Simulation summary

monoclinic HfO2 (space group P21/c), interstitial Ti, charge -1, spin 1/2, about C1 symmetry, nucleus: Hf with 7 O at 2.10 to 2.28 Å and 1 Ti at 2.58 Å, 2.58 Å from the atom with the most spin by PBEsol on HSE06 geometries → net spin on the atom (in its Voronoi cell) 0.186 electrons
4H-SiC (space group P6_3mc, No. 186), complex formed by interstitial H and substitutional Mg on the Si site, 4H polytype, charge 0, spin 1/2, on the quasi-cubic site of Si, about C1 symmetry, nucleus: Si with 4 C at 1.86 to 1.91 Å, 1.87 Å from the atom with the most spin by HSE06 → net spin on the atom (in its Voronoi cell) 0.003 electrons, net s spin on the atom (in its PAW sphere) -0.003 electrons, net p spin on the atom (in its PAW sphere) -0.007 electrons, net d spin on the atom (in its PAW sphere) 0.010 electrons
diamond cubic Si, Si self-interstitial, charge +1, spin 1/2, about C3v symmetry, nucleus: Si with 6 Si at 2.41 to 2.53 Å, part of the defect and with the most spin by r2SCAN on HSE06 geometries (remark: this charge is never the stable one) → net spin on the atom (in its Voronoi cell) 0.237 electrons
α-quartz SiO2, complex formed by substitutional B on the Si site and substitutional B on the Si site, charge -1, spin 1/2, about C1 symmetry, nucleus: Si with 4 O at 1.59 to 1.63 Å, 3.42 Å from the atom with the most spin by HSE06 → net spin on the atom (in its Voronoi cell) 0.000 electrons, net d spin on the atom (in its PAW sphere) 0.001 electrons
diamond-cubic Ge, Ge self-interstitial, at the measured lattice, charge +1, spin 1/2, about Cs symmetry, nucleus: Ge with 4 Ge at 2.41 to 2.44 Å, 7.33 Å from the atom with the most spin by r2SCAN on HSE06 geometries (remark: this charge is never the stable one) → net spin on the atom (in its Voronoi cell) 0.029 electrons
beta-Si3N4, substitutional Zn on the Si site, charge -1, spin 1/2, about Cs symmetry, nucleus: Si with 4 N at 1.65 to 1.77 Å, 3.5 Å from the atom with the most spin, mean of 2 alike by PBEsol on HSE06 geometries → net spin on the atom (in its Voronoi cell) 0.002 electrons
zinc-blende Si0.5Ge0.5, missing Ge atom, an ordered alloy, charge -2, spin 1, about D2d symmetry, nucleus: Ge with 4 Si at 2.41 to 2.51 Å, 2.51 Å from the atom with the most spin, mean of 4 alike by DD-PBE0 on HSE06 geometries (remark: a lower, rearranged state exists; the state is in doubt) → net spin on the atom (in its Voronoi cell) 0.061 electrons
monoclinic ZrO2, oxygen divacancy, charge +1, spin 1/2, on the O site with 4 Zr at a mean 2.21 Å and the O site with 3 Zr at a mean 2.09 Å, about C1 symmetry, nucleus: Zr with 7 O at 2.06 to 2.27 Å, 3.41 Å from the atom with the most spin by r2SCAN on HSE06 geometries → net spin on the atom (in its Voronoi cell) 0.005 electrons
wurtzite ZnO (space group P63mc), N on O's site next to interstitial Zn, charge +2, spin 1/2, about C1 symmetry, nucleus: Zn with 3 O at 1.85 to 2.20 Å, 1 N at 1.97 Å and 2 Zn at 2.48 to 2.67 Å, 1.97 Å from the atom with the most spin by HSE06 → net spin on the atom (in its Voronoi cell) 0.007 electrons, net s spin on the atom (in its PAW sphere) -0.005 electrons, net p spin on the atom (in its PAW sphere) -0.006 electrons, net d spin on the atom (in its PAW sphere) 0.017 electrons
periclase (MgO), substitutional C on the O site, charge +3, spin 1/2, about Cs symmetry, nucleus: Mg with 5 O at 1.96 to 2.15 Å and 1 C at 2.19 Å, 2.19 Å from the atom with the most spin, mean of 2 alike by DD-PBE0 on HSE06 geometries (remark: this charge is never the stable one) → net spin on the atom (in its Voronoi cell) 0.011 electrons
sinoite (Si2N2O), missing N atom, charge -2, spin 1/2, about C1 symmetry, nucleus: Si with 1 O at 1.63 Å and 3 N at 1.72 to 1.74 Å, 5.13 Å from the atom with the most spin by r2SCAN on HSE06 geometries → net spin on the atom (in its Voronoi cell) 0.011 electrons
ZB GaAs, substitutional O on the As site, charge 0, spin 1/2, about C3v symmetry, nucleus: As with 4 Ga at 2.45 to 2.46 Å, 10.08 Å from the atom with the most spin, mean of 3 alike by DD-PBE0 on HSE06 geometries (remark: this charge is never the stable one) → net spin on the atom (in its Voronoi cell) 0.003 electrons
monoclinic InGaZnO4 (space group P2/m, No. 10), Ga self-interstitial, Ga and Zn ordered in rows, charge +2, spin 1/2, about Cs symmetry, nucleus: Zn with 5 O at 1.93 to 2.14 Å, 4.81 Å from the atom with the most spin, mean of 2 alike by HSE06 (remark: this charge is never the stable one) → net spin on the atom (in its Voronoi cell) 0.005 electrons, net s spin on the atom (in its PAW sphere) 0.002 electrons, net p spin on the atom (in its PAW sphere) 0.001 electrons, net d spin on the atom (in its PAW sphere) 0.001 electrons